With PBEsol, we obtain for Cr₂NiZn (P4/mmm, #123) a Young's modulus E in the Hill approximation of 142.8 GPa, a highest phonon frequency at q = 0 for the cell used in the calculation of 297.3 cm-1 and a ν_VRH of 0.357.
With PBEsol, we obtain for YbZn2P2 (P-3m1) (remark: 4f levels left out) a Young's modulus E in the Hill approximation of 118.5 GPa, a c12 of 51.66 GPa, a c13 of 44.44 GPa, a c33 of 132.1 GPa and a c44 of 43.55 GPa.